Calculated properties

| formula | space group | case | method | result |
|---|---|---|---|---|
| NZnZr3 | Cmcm | - | PBE | density of states within about 0.2 eV of the Fermi level 0.670 states/eV per atom |
| NbO4W | P-6m2 | - | r²SCAN | density of states within about 0.2 eV of the Fermi level 0.416 states/eV per atom |
| NbZrTi2Si4 | Pmmm | +2.4% uniaxial strain along [001] | LDA | density of states within about 0.2 eV of the Fermi level 0.521 states/eV per atom |
| Co2NiSi6 | P-3m1 | +3.6% shear strain between [1-100] and [11-20] | optB88-vdW | density of states within about 0.2 eV of the Fermi level 0.253 states/eV per atom; energy relative to the unstrained cell 3.721 meV/atom; shear stress 2.634 GPa |